First-principles data

1. Zr5Pb3Se (P63/mcm), Te substituting for Se, 1 in 4: MS1 density of electronic states g(E) within roughly 0.4 eV on either side of the Fermi level 0.484 states/eV per atom
2. orthorhombic ZrPd2Si2 (zirconium palladium silicide) (Cmc21), (010) facet, 5.6-Å-thick slab: r2SCAN+D3(BJ)-ATM+SOC computed bandgap energy 0.00 eV
3. tetragonal Ir-Co-Ga compound IrCoGa2 (P4/mmm), (110) facet, 8.3-Å-thick slab: HSE06 (remark: doubtful: it includes the strain energy of another functional's geometry) surface energy per unit area 1.22 J/m2
4. VSe2 (R3m), sheet, 1 layer: r2SCAN+D3(BJ) maximum local spin moment 1.113 μB
5. cubic antiperovskite Sr3SnO, P(O) defect, 1-in-7 replacement: r²SCAN lattice constant a 5.230 Å, average distance from the dopant site to its 6 nearest neighbors 2.784 Å, volumetric strain based on volume per atom 4.908 %
6. Ti6RuFe (I4/mmm), (100) surface, 8.5 Å film: PBEsol density of electronic states g(E) within roughly 0.2 eV on either side of the Fermi level 1.077 states/eV per atom
7. Mg2Y6C (C2/m), (001) surface, 22.7 Å film: r²SCAN density of electronic states g(E) within roughly 0.2 eV on either side of the Fermi level 1.022 states/eV per atom
8. hcp silver (P63/mmc), Cu(Ag) defect, 1-in-36 replacement: r2SCAN+SOC energy of substitution 0.43 eV
9. hexagonal Hf6GaP2 (hafnium gallium phosphide) (P-62m): HISS computed bandgap energy 0.00 eV
10. triclinic Ge2SnTe4 (P-1), Bi(Ge) defect, 1-in-10 replacement: HSE06 density of electronic states g(E) within roughly 0.4 eV on either side of the Fermi level 0.318 states/eV per atom
11. Zr2Ru3PdSi3 (Amm2): r2SCAN+SOC density of electronic states g(E) within roughly 0.2 eV on either side of the Fermi level 0.634 states/eV per atom
12. hexagonal Ta-Ru-Fe compound Ta2RuFe3 (P63/mmc), V(Fe)^× defect, supercell of 36 atoms: r2SCAN+rVV10 density of electronic states g(E) within roughly 0.4 eV on either side of the Fermi level 0.975 states/eV per atom, spin polarization near E_F 3.41 %, net spin magnetization integrated over the cell 39.26 μB, maximum local spin moment 2.621 μB